Simulation summary

With r2SCAN meta-GGA, we obtain for the coincidence interface of tetragonal MoSi2(110) with Ti-terminated TiN(111) (4:9 supercell match, relative rotation 0.1°, with the strain (0.9% and 0.6%) applied to TiN) (remark: not checked against measurements; an idealized interface) a work of cleaving inside the MoSi2, leaving its interfacial layer attached of 3.93 J/m².